Calculated properties

[DFT-r2SCAN] NaGdSe2 (R-3m, #166), -1.6% (0001) biaxial strain: frequency of the lowest Γ-point optical mode (negative values denote imaginary frequencies) = 110.7 1/cm
[PET-OMAD-S (machine-learned potential)] Sr3SSe2 (P-3m1, #164): stiffness matrix element C44 = 37.70 GPa, ν_VRH = 0.248, longitudinal sound velocity v_l (polycrystalline) = 4.448 km s⁻¹, v_t (polycrystal) = 2.575 km s⁻¹, θ_D^el = 278.0 K